Calculated properties

bixbyite indium(III) oxide, Mo substituting for In paired with Ga substituting for In, charge +3, on the In site with 6 O at 2.13 to 2.23 Å, atom: Mo with 6 O at 1.81 to 2.17 Å, part of the defect by r2SCAN ΔSCF (remark: such values missed their lab check, which had only other elements) -> initial-state component of the Mo 3d XPS chemical shift, referenced to molybdenum substituting for indium in the +3 charge state -0.13 eV